DFT results

Ag2CuSbS4 (space group I-42m, no. 121) by r2SCAN => bulk modulus divided by modulus of rigidity 3.47, longitudinal sound velocity 4.16 km/s, transverse speed of sound 1.90 km/s, average elastic wave velocity v_m 2.14 km/s, T_D 226 K, theoretical minimum κ_L 0.56 W/(m·K)
SbNS (space group P21/c, no. 14) by r²SCAN+rVV10 => minimum N–N interatomic distance 1.09 Å, nearest-neighbour bond length d(Sb–S) 2.43 Å
tungsten telluride WTe2 (space group P-6m2, no. 187) by r²SCAN shifted to the HSE06 gap + SOC => refractive index extrapolated to infinite wavelength 3.76, electronic contribution to the dielectric constant 14.1, index of refraction at 589 nm 4.25, long-wavelength Δn 0.849, birefringence Δn at 589 nm 0.774, optical absorption edge at 1 μm⁻¹ (direct transitions only) 1.09 eV
Ba-Au-In compound BaAu5In2 (space group Immm, no. 71) by r2SCAN => L* value 86, redness (a*) -3, b* value 2, metric chroma C*_ab 3
Ca-Ag-Ga compound CaAgGa3 (space group Cmcm, no. 63) by r2SCAN => λ at the reflectance dip 460 nm, reflectance at the dip 54 %
Sc8P3Se4 (space group C2/m, no. 12) by r2SCAN => Sc 3d orbital occupancy per atom 1.9, mean energy of the filled scandium 3d states measured from the Fermi level -2.94 eV, P 3p orbital occupancy per atom 4.1, mean energy of the filled phosphorus 3p states measured from the Fermi level -3.44 eV, Se 4p orbital occupancy per atom 4.7, mean energy of the filled selenium 4p states measured from the Fermi level -5.06 eV
Cu-Al compound Cu5Al2 (space group Cccm, no. 66) by r2SCAN => λ at the reflectance dip 420 nm, reflectance at the dip 44 %
Nb-Mn-Ru compound Nb3MnRu4 (space group Pmmm, no. 47) by r2SCAN => C44 98.9 GPa, C55 101 GPa, C66 97.5 GPa